First-principles data

orthorhombic AlAs2Ga2P [Imm2]
functional: PBE0@PBE
calculated Eg: 2.4 eV

K3TaBi2O9 [P4/mmm], on the lattice of K3TaNb2O9
functional: DFT (PBEsol)
calculated Eg: 0.0 eV

wurtzite GaN [P6_3mc]
functional: GW (G0W0 from PBE)
calculated Eg: 2.8 eV
expt.: band gap 3.4 eV (bulk)

orthorhombic AlAs2Ga [Ima2]
functional: DFT (PBEsol)
calculated Eg: 0.9 eV

orthorhombic Al3B5C [Amm2]
functional: RPBE
calculated Eg: 0.0 eV

tetragonal HfO4Zr [P-4m2], -0.8% biaxial strain in the (001) plane
functional: DFT (PBE)
calculated Eg: 4.3 eV

tetragonal O2Zr [P4_2/nmc], -1% biaxial strain in the (001) plane
functional: GW (G0W0 from PBE)
calculated Eg: 5.6 eV
expt.: unstrained O2Zr (tetragonal, P42/nmc): band gap 5.8 eV

rhombohedral BiGe2SbSe5 [R3m]
functional: rev-vdW-DF2
calculated Eg: 0.0 eV

rock-salt AgI
functional: HSE06@PBE
calculated Eg: 1.8 eV
expt.: AgI (wurtzite, P63mc): band gap 2.8 eV (300 K)

orthorhombic Ge5Si [Imm2]
functional: r2SCAN0
calculated Eg: 1.8 eV

TaNbO5 [Pm], +3% biaxial strain in the (001) plane, other dimensions held
functional: HSE06@PBE
calculated Eg: 3.3 eV

rhombohedral As2Nb3V3 [R32], +1.6% uniaxial strain along [11-20], other dimensions held
functional: DFT (r2SCAN)
calculated Eg: 0.0 eV